ordered PbS0.5Se0.5 in #123 | GGA-PBEsol | cell volume per atom: 27 Å³ per atom
dihafnium silicide in #140, (101) slab, 4.0-Å-thick slab | DFT-LDA | DOS within ~0.2 eV of E_F: 0.949 states/eV per atom
Ta, (110) film, about 9 Å thick, with Ti for the outermost Ta | GGA-PBEsol | vacuum work function: 3.9 eV
half-Heusler NiMnSb in F-43m, Cu substituting for Ni, 25% Cu | GGA-PBEsol | unit cell dimension a: 5.869 angstrom | avg. dopant–NN distance (8 neighbors): 2.574 angstrom | volume change per atom: 2.568 %
ordered ZrSi0.5Ge0.5 in #11, (010) slab, 7.7-Å-thick slab | r²SCAN | vacuum work function: 3.5 eV
PdLiO6Cl in #149, neutral H at an interstitial site, 27-site supercell, all Δμ = 0 relative to the elemental phases | PET-OMat-S+D3(BJ) (machine-learned potential) | formation energy: -1.5 eV
lanthanum yttriate in #164 | DFT-LDA | cell volume per atom: 14 Å³ per atom
VMoS4 in #59 | PBE+D3(BJ) (remark: doubtful) | DOS within ~0.4 eV of E_F: 0.461 states/eV per atom
Sn3Ge3P5N3 in #174 | MACE-MPA-0 (machine-learned potential) (remark: doubtful: it relaxed to a cell whose proportions differ from the given one's by over 8%) | elastic stiffness constant C44: 13.98 GPa | largest normal-mode wavenumber at the simulation cell's Brillouin-zone center: 510.0 1/cm | ΔH_mix relative to Sn3Ge3N8 (P-6) and Sn3Ge3P8 (P-6): 211.5 meV atom⁻¹
MgZn3O4 in Cm, neutral Zn vacancy (site 3 of 3), under -2.4% of biaxial strain in the (11-20) plane, 32-atom cell | DFT-LDA (remark: doubtful: the moment doesn't fit the electron count, so bands are partly filled on this k-mesh) | total magnetic moment per cell: 1.86 Bohr magnetons | largest on-site spin moment: 0.392 Bohr magnetons
titanium(IV) oxide(B), (001) slab, 12.7-Å-thick slab | Buckingham (force field) | γ_surf: 1.0 J/m²; vs experiment: TiO2 (rutile, P42/mnm): mean surface energy 2.2 J/m² (anhydrous surface)
barium tungsten oxide in #141, (110) slab, 5.7-Å-thick slab | r²SCAN | EA: 2.2 eV